DFT results

Compound; System; Functional; Remark; Result
bilayer of WSSe (S-W-Se from the bottom) on MoSSe (Se-Mo-S from the bottom) sliding from AbA BcB to AbA CaC stacking; stacking notation starts at the bottom, capitals mark anions, common in-plane lattice imposed on the layers; rev-vdW-DF2; not checked against measurements; "lattice constant 3.231 Å; change in the electrostatic potential step (vacuum above minus below) 148.3 mV; switchable 2D polarization (half the magnitude of the change in the vertical dipole per area) 0.657 pC/m"
a 5-layer stack of BN in Ab Bc Ca Ab Ca stacking; sites lettered from the bottom, anions in capitals; r²SCAN+rVV10; -; "lattice constant (fixed at the lone layer's) 2.498 Å; electrostatic potential step (vacuum above minus below) 248.5 mV; out-of-plane 2D polarization (positive upward) 2.200 pC/m"
WSe2 multilayer consisting of 3 layers in AbA-CaC-AcA registry; stacking sequence read from the bottom up, capital letters denote anions; rev-vdW-DF2; not checked against measurements; "lattice constant (fixed at the lone layer's) 3.299 Å; interlayer binding energy (per interface) 22.71 meV/Å²; electrostatic potential step (vacuum above minus below) 53.4 mV; out-of-plane 2D polarization (positive upward) 0.473 pC/m"
bilayer of α-In2Se3-type Ga2S3 (fourfold side down) sliding from AbBcA BcCaB to AbBcA CaAbC stacking; stacking sequence read from the bottom up, capital letters denote anions; DFT-LDA; not checked against measurements; "lattice constant (fixed at the lone layer's) 3.554 Å; change in the electrostatic potential step (vacuum above minus below) -31.5 mV; switchable 2D polarization (half the magnitude of the change in the vertical dipole per area) 0.140 pC/m; peak interlayer shear stress (out of AbBcA BcCaB stacking) 368 MPa"
AbA/CaC/AcA/CaC-stacked 4-layer WS2; stacking sequence read from the bottom up, capital letters denote anions; rev-vdW-DF2; not checked against measurements; "lattice constant (fixed at the lone layer's) 3.170 Å; interlayer binding energy (per interface) 22.72 meV/Å²; electrostatic potential step (vacuum above minus below) 61.1 mV; out-of-plane 2D polarization (positive upward) 0.541 pC/m"
parallel H-MoTe2 homobilayer along the lateral displacement pathway from AbA BcB to AbA CaC; P = 0.5 GPa along the layer normal, ABC notation starting at the bottom, uppercase for anion sites; r²SCAN+rVV10; not checked against measurements; "lattice constant (fixed at the lone layer's) 3.536 Å; change in the electrostatic potential step (vacuum above minus below) 120.5 mV; switchable 2D polarization (half the magnitude of the change in the vertical dipole per area) 0.534 pC/m; sliding barrier 22.86 meV per unit cell; sliding barrier per area 2.110 meV/Å²; peak interlayer shear stress 522 MPa"
stack of α-In2Se3-type In2S3 (fourfold side down), α-In2Se3-type In2S3 (fourfold side up) and α-In2Se3-type In2S3 (fourfold side down) (bottom to top) in AbBcA BaCcB CaAbC stacking; stacking sequence read from the bottom up, capital letters denote anions; rev-vdW-DF2; not checked against measurements; "lattice constant (fixed at the lone layer's) 3.891 Å; interlayer binding energy (per interface) 16.19 meV/Å²; electrostatic potential step (vacuum above minus below) -1416.2 mV; out-of-plane 2D polarization (positive upward) -12.539 pC/m"
α-In2Se3 bilayer with outward-facing fourfold-coordinated sides along the AbBcA BaCcB → AbBcA CbAaC sliding path; stacking sequence read from the bottom up, capital letters denote anions; r²SCAN+rVV10; "not checked against measurements; a layer's own planes slip at some shifts, so it may keep its form only by symmetry"; "lattice constant (fixed at the lone layer's) 4.028 Å; change in the electrostatic potential step (vacuum above minus below) -35.1 mV; switchable 2D polarization (half the magnitude of the change in the vertical dipole per area) 0.155 pC/m; interlayer binding energy 16.15 meV/Å²; peak interlayer shear stress 336 MPa"
a bilayer of MoSSe (S-Mo-Se from the bottom) on WSe2 sliding from AbA BcB to AbA CaC stacking; sites lettered from the bottom, anions in capitals, strained to a common lattice; rev-vdW-DF2; not checked against measurements; "lattice constant 3.263 Å; change in the electrostatic potential step (vacuum above minus below) 131.3 mV; switchable 2D polarization (half the magnitude of the change in the vertical dipole per area) 0.581 pC/m"
stack of MoSe2, MoSe2 and WSe2 (bottom to top) in AbA BcB CaC stacking; stacking notation starts at the bottom, capitals mark anions, common in-plane lattice imposed on the layers; r²SCAN+rVV10; not checked against measurements; "lattice constant 3.303 Å; biaxial strain of the MoSe2 layer 0.01 %; biaxial strain of the WSe2 layer -0.02 %; interlayer binding energy (per interface) 21.57 meV/Å²; electrostatic potential step (vacuum above minus below) -62.0 mV; out-of-plane 2D polarization (positive upward) -0.549 pC/m"
parallel bilayer MoSe2 on the sliding pathway with initial state AbA BcB and final state AbA CaC; in-plane lattice strained +2% along both axes, site letters run upward, cations lowercase and anions uppercase; optB86b-vdW; not checked against measurements; "lattice constant (fixed at the lone layer's with this strain) 3.357 Å; change in the electrostatic potential step (vacuum above minus below) 120.1 mV; switchable 2D polarization (half the magnitude of the change in the vertical dipole per area) 0.532 pC/m; 2D elastic constant C11 of one layer 100.1 N/m; 2D elastic constant C12 of one layer 22.6 N/m"
a parallel bilayer of HfS2 on ZrS2 sliding from AbC AbC to AbC BcA stacking; sites lettered from the bottom, anions in capitals, strained to a common lattice; rev-vdW-DF2; not checked against measurements; "lattice constant 3.637 Å; change in the electrostatic potential step (vacuum above minus below) -19.0 mV; switchable 2D polarization (half the magnitude of the change in the vertical dipole per area) 0.084 pC/m"